First-principles data

Ba4Sn3O10 (I4/mmm) by r²SCAN => calculated smallest direct gap 2.494 eV
tetragonal pentamolybdenum trisilicide (I4/mcm, tetragonal), uniaxial strain ∥ [110]: +0.75% by r²SCAN => mean transverse strain -0.201 %
orthorhombic NbPt3 (Pmmn, orthorhombic), (100) plane strained biaxially by +1% by TM => density of states within about 0.2 eV of the Fermi level 0.605 states/eV per atom
tetragonal LiCuHgSiS4 (I-4, tetragonal) by GGA-PBEsol (remark: doubtful: two programs disagree under PBEsol) => hole mass (harmonic mean over directions) 0.742 m_e
triclinic Au4B4TeSSe6 (P1, triclinic) by r²SCAN => hole mass (harmonic mean over directions) 0.343 m_e
orthorhombic SPF3 (Pnma, orthorhombic) by GLLB-SC => hole mass (harmonic mean over directions) 1.818 m_e
cubic HfFe4Pt (F-43m, cubic), FM configuration by GGA-PBEsol => volume 12.8 Å³/atom
TiNi3SiGe (P-6m2) by r²SCAN => lattice constant a 4.148 Å, lattice constant c 5.009 Å, density 7.223 g/cm³, mean distance to the nearest neighbour 2.412 Å, shortest distance from Ge to its first shell of neighbours 2.395 Å, longest distance from Ge to its first shell of neighbours 2.716 Å
cubic Rb3ScF6 (rubidium hexafluoroscandate) (Fm-3m, cubic) by rSCAN => calculated smallest direct gap 7.062 eV
monoclinic Bi3SbS3 (P21/m, monoclinic), under biaxial strain of +2% in the (100) plane, other dimensions fixed by GGA-PBEsol => electron effective mass 0.11 m_e
rhombohedral Rh4NiSi2 (R-3m, rhombohedral) by HSE => density of states within about 0.2 eV of the Fermi level 0.511 states/eV per atom, shear modulus (Hill average) 98.41 GPa, Young's modulus (Hill average) 260.4 GPa, elastic constant C11 373.1 GPa, elastic constant C12 196.3 GPa, elastic constant C13 176.2 GPa
orthorhombic InAlSbAs (Pmm2, orthorhombic), cell parameters taken from InGaSbAs by HSE => calculated band gap 0.99 eV